We ran r2SCAN on the neutral point defect Bi(Se) (site 1 of 2) in orthorhombic Sc4BiSe3 [Pmmm, no. 47] (periodic cell with 32 atoms) and found that its mean outward shift of the defect site's first shell of neighbours is 0.131 Å and its largest shift of a host atom is 0.138 Å.
We ran rev-vdW-DF2 on Ge substituting for As in Al2PAs [P-6m2] (1 in 9) (remark: doubtful: it includes the strain energy of another functional's geometry) and found that its substitution energy is 0.95 eV.
When the point defect Hf(W) in trigonal Ta2WN3 [P3, no. 143] (substitution level 1/6) is calculated with r2SCAN, the lattice constant a is 5.185 Å, the lattice constant c is 2.904 Å, the mean distance from the doped site to its 6 nearest neighbours is 2.198 Å and the change in volume per atom is 0.698 %.
When the point defect As(Sn) in tetragonal Ti2NbSn [P42/mmc, no. 131] (substitution level 1/8) is calculated with LDA, the density of states within about 0.4 eV of the Fermi level is 1.359 states/eV per atom.